Simulation summary

Crystal  Functional  Remark  log10 k_fwd (s⁻¹) at 200 °C  log10 k_fwd (s⁻¹) at 300 °C  log10 k_fwd (s⁻¹) at 400 °C  log10 of the reverse rate coefficient in s⁻¹ per surface site at 300 °C, for unit coverages of the reacting species
CH2C(CH)OH(ads) → CH2C(CH)O(ads) + H(ads) on the Ni(111) surface  harmonic transition-state theory on r2SCAN+rVV10//rev-vdW-DF2  the same calculation in rev-vdW-DF2 missed its lab check on barriers  4.5  6.0  7.1  5.3
dissociation step *CH3C(C)CH → *CH3CC + *CH on the (110) facet of W  harmonic transition-state theory on RPBE//rev-vdW-DF2  -  7.7  8.6  9.2  -2.5
reaction TiCpCl2* → TiCl2* + (Cp)* on Al-terminated Al3Ti(110)  harmonic transition-state theory on rev-vdW-DF2  this method missed its lab check on barriers; DFT didn't follow the whole path; an earlier saddle may be higher  -0.5  2.1  3.8  7.3
elementary step CH2CC* + * → CHCC* + H* on NiSi2(111) with Si termination  harmonic transition-state theory on optB88-vdW//rev-vdW-DF2  the same calculation in rev-vdW-DF2 missed its lab check on barriers  -2.4  0.3  2.2  4.0